{"formula": "amorphous In-Ga oxide (In:Ga = 1:1)", "case": "O atom (bonded to 2 In and 2 Ga; 2.87 Å from the defect) at an O vacancy with one H 2.6 Å away (charge -1; as H on metal; the missing O was bonded to 2 In and 1 Ga; the metals nearest to the vacant site are Ga at 1.6 Å, In at 1.9 Å, In at 2.0 Å, Ga at 3.6 Å and In at 3.7 Å)", "xc": "r2SCAN meta-GGA", "remark": "such values missed their lab check; a learned potential made the glass; metals trap two of the electrons, and in HSE06 such forms are almost never as stable as charge +1", "quadrupole coupling C_Q of ¹⁷O [MHz]": 3.53, "field-gradient asymmetry η": 0.33}
{"formula": "a-GaZnO (Ga:Zn = 2:1)", "case": "O atom (bonded to 2 Ga and 1 Zn at 1.84 to 2.01 Å), quenched structure 7, no defects", "xc": "HSE06 on r2SCAN geometries", "remark": "such values missed their lab check; a learned potential made the glass", "quadrupole coupling C_Q of ¹⁷O [MHz]": 5.73}
{"formula": "a-InGaO (In:Ga = 3:1)", "case": "O atom (bonded to 2 In and 2 Ga at 1.98 to 2.24 Å), quenched structure 7, no defects", "xc": "r2SCAN meta-GGA", "remark": "such values missed their lab check; a learned potential made the glass", "quadrupole coupling C_Q of ¹⁷O [MHz]": -2.63, "field-gradient asymmetry η": 0.72}
{"formula": "a-GaZnO (Ga:Zn = 1:1)", "case": "O atom (bonded to 3 Ga at 1.86 to 2.03 Å), quenched structure 8, no defects", "xc": "r2SCAN meta-GGA", "remark": "such values missed their lab check; a learned potential made the glass; the sign means little, as η is near 1", "quadrupole coupling C_Q of ¹⁷O [MHz]": 5.03, "field-gradient asymmetry η": 0.93}